DFT results

orthorhombic BaCaTi₂O₆ (Pmm2), -1.2% biaxial strain in the (100) plane by HSE06 -> longest distance from Ca to its first shell of neighbours 2.894 Å
orthorhombic Ca₃GeO (Imma), +1.5% uniaxial strain along [010] by HSE06 -> longest distance from Ca to its first shell of neighbours 2.404 Å, mean transverse strain -0.256 %
Ca2CdPSb (Cmc21), -0.5% uniaxial strain along [100] by r²SCAN -> longest distance from Ca to its first shell of neighbours 3.609 Å, mean transverse strain 0.157 %
NaCa2Ga4 (Immm) by r²SCAN -> longest distance from Ca to its first shell of neighbours 3.939 Å